DFT results

Crystal, Symmetry, System, Functional, Remark, Result, lab value
hexagonal ScV2N2Br, P-6m2, "Se substituting for Br (Se_Br), site fraction 1/4", r2SCAN meta-GGA, -, DOS within ~0.4 eV of EF 0.646 states/eV per atom; spin polarization near EF 37.26 %; net spin magnetisation per cell 10.23 μB; largest on-site spin moment 1.375 μB, -
Nb4AlC3 MAX phase, -, -, DFT (PBE), -, DOS within ~0.4 eV of EF 0.296 states/eV per atom, -
monoclinic Hf4CN3, C2/m, -, DFT-LDA, -, DOS within ~0.4 eV of EF 0.254 states/eV per atom, -
cubic BaPtP, P2_13, "neutral P vacancy defect (VP), 24-atom supercell", r2SCAN meta-GGA, -, DOS within ~0.4 eV of EF 0.384 states/eV per atom, -
CoNiSi4, R-3m, "Ru substituting for Co, 1 in 4", r2SCAN meta-GGA, -, DOS within ~0.4 eV of EF 0.204 states/eV per atom, -
orthorhombic Ta2ZnSi, Pmmm, -, AM05, -, DOS within ~0.4 eV of EF 0.426 states/eV per atom, -
CsCl-type RuSi, -, "neutral interstitial C (C_i), 32-atom supercell", r2SCAN+rVV10, doubtful, DOS within ~0.4 eV of EF 0.258 states/eV per atom, -
delta3-MoN, -, "neutral N vacancy defect (VN) (site 1 of 2), 32-atom supercell", r2SCAN meta-GGA, -, DOS within ~0.4 eV of EF 0.369 states/eV per atom, -
monoclinic Ca3ZnCu2O6, P2/m, "N substituting for O (NO) (site 3 of 4), dopant: N, 16.7%", DFT (PBEsol), -, DOS within ~0.4 eV of EF 0.339 states/eV per atom, -
rhombohedral NaCdO2, R-3m, -, DFT (PBEsol), doubtful, DOS within ~0.4 eV of EF 0.935 states/eV per atom, -
AgAlSb4O12, P2/m, -, r2SCAN meta-GGA, doubtful, DOS within ~0.4 eV of EF 0.044 states/eV per atom, -
hexagonal ZrCl3, P6_3/mcm, "S substituting for Cl (SCl), site fraction 1/18", DFT-LDA, doubtful, DOS within ~0.4 eV of EF 0.229 states/eV per atom, -
tetragonal BaTi2As2O, P4/mmm, "F substituting for O (FO), site fraction 1/4", DFT (PBE), -, DOS within ~0.4 eV of EF 0.630 states/eV per atom, -
Ti2NbCN2, P3m1, "Se substituting for C, 1 in 4", r2SCAN meta-GGA, -, DOS within ~0.4 eV of EF 0.420 states/eV per atom, -
orthorhombic NiSi, Pmmn, "neutral interstitial O (O_i), 32-atom supercell", r2SCAN meta-GGA, -, DOS within ~0.4 eV of EF 0.271 states/eV per atom, -
Ga6N5P, P3m1, "Ge substituting for N (site 2 of 5), 1 in 15", DFT (PBEsol), -, DOS within ~0.4 eV of EF 0.100 states/eV per atom, -
trigonal NbSi3C4, P3m1, -, DFT-LDA, -, DOS within ~0.4 eV of EF 0.256 states/eV per atom, -
hexagonal ordered Sn0.5Ge0.5, P6_3mc, "neutral Sn-on-Ge antisite defect (SnGe), 36-atom supercell", vdW-DF-cx, -, DOS within ~0.4 eV of EF 0.060 states/eV per atom, -
TiWSi4, F222, -, DFT (PBEsol), -, DOS within ~0.4 eV of EF 0.349 states/eV per atom, -
orthorhombic Hf3Nb5N8, Pmm2, "As substituting for N (AsN) (site 2 of 4), site fraction 1/16", DFT (PBE), -, DOS within ~0.4 eV of EF 0.317 states/eV per atom, -
FeI2, P-3m1, -, optB88-vdW, -, DOS within ~0.4 eV of EF 1.023 states/eV per atom; largest on-site spin moment 3.374 μB, "ordered moment = 3.7 μB (CdI2 type, for Fe)"
trigonal InBNSb, P3m1, "Si substituting for N (SiN), -1.2% biaxial strain in the (0001) plane (indexed on the ordered cell), 11.1% Si doping", WC, -, DOS within ~0.4 eV of EF 0.137 states/eV per atom, -
TiCrC2, R-3m, "neutral Cr vacancy, 28-atom cell", DFT (PBEsol), -, DOS within ~0.4 eV of EF 0.491 states/eV per atom, -
hexagonal MoRu, P-6m2, "neutral Mo vacancy defect (VMo), +1.6% biaxial strain in the (0001) plane, 36-atom supercell", DFT (PBEsol), -, DOS within ~0.4 eV of EF 1.051 states/eV per atom, -
rhombohedral Fe3Cu3Al2, R-3m, "Co substituting for Fe (CoFe) (next to 6 Al, 6 Cu and 2 Fe), dopant: Co, 8.33%", DFT (PBEsol), -, DOS within ~0.4 eV of EF 0.818 states/eV per atom; spin polarization near EF -48.20 %; net spin magnetisation per cell 24.21 μB; largest on-site spin moment 2.400 μB, -
Nb2SC MAX phase, P6_3/mmc, "N substituting for C (NC), site fraction 1/8", WC, -, DOS within ~0.4 eV of EF 0.469 states/eV per atom, -
hexagonal ZrSeTe, P-6m2, "As substituting for Te (AsTe), dopant: As, 12.5%", PBE+D3(BJ), "doubtful: the average over energy may be far from the value at the Fermi level itself, and can even change the other way", DOS within ~0.4 eV of EF 0.538 states/eV per atom, -
trigonal GeSi2C2Sn, P3m1, -, r2SCAN+SOC, -, DOS within ~0.4 eV of EF 0.086 states/eV per atom, -
Ag, Fm-3m, "neutral O interstitial, 27-atom cell", r2SCAN meta-GGA, doubtful, DOS within ~0.4 eV of EF 0.290 states/eV per atom, -
tetragonal ScSn2, I4_1/amd, "Hf substituting for Sc (HfSc), dopant: Hf, 12.5%", DFT (PBE), -, DOS within ~0.4 eV of EF 0.445 states/eV per atom, -
hexagonal NbP, P-6m2, "neutral P self-interstitial (P_i), 36-atom supercell", DFT (PBEsol), -, DOS within ~0.4 eV of EF 0.311 states/eV per atom, -
trigonal AuCuSnBi, P3m1, -, AM05, -, DOS within ~0.4 eV of EF 0.393 states/eV per atom, -